Formula  Space group  System  Theory  Density of states within about 0.4 eV of the Fermi energy [states/eV per atom]
PdPtSi  P4/nmm  periodic 1/1 multilayer  WC  0.312